Calculated properties

Q: What does HSE06+D3(BJ) give for Hf3Te2 (space group I4/mmm) (+1.2% biaxial strain in the (001) plane)?
A: The computed band gap is 0.0 eV.

Q: What does MACE-MPA-0 (machine-learned potential) give for Ga2Al2ScN5 (space group C2)?
A: The shear modulus (VRH average) is 84.24 GPa, the modulus of elasticity (Hill average) is 215.3 GPa, the ω_max(Γ) of the simulation cell is 756.5 cm-1, the energy relative to the Imm2 ordering with 40% unlike pairs is -0.001 meV atom⁻¹, the Poisson's ratio (Hill) is 0.278 and the longitudinal wave speed cL in a polycrystal is 7.939 km s⁻¹.